First-principles data

Within HSE06, the Be–Li complex (Be_Al–Li_Al) in AlN (charge -1, spin 1, about C1 symmetry, nucleus: Al with 4 N at 1.88 to 1.89 Å, 1.89 Å from the atom with the most spin) (remark: the isotropic part lacks core polarization) is found to have an a_iso(²⁷Al) of -14.9 MHz and an axial part b of the aluminum-27 hyperfine interaction (A∥ = A_iso + 2b) of 0.61 MHz.

A Cr dopant on an Al site in sapphire (Al2O3) (charge +2, spin 1/2, about C1 symmetry, nucleus: Al with 6 O at 1.82 to 2.05 Å, 2.84 Å from the atom with the most spin) was studied in DD-PBE0 on HSE06 geometries (remark: the isotropic part lacks core polarization), where its a_iso(²⁷Al) equals 14.4 MHz and its axial part b of the aluminum-27 hyperfine interaction (A∥ = A_iso + 2b) equals 1.63 MHz.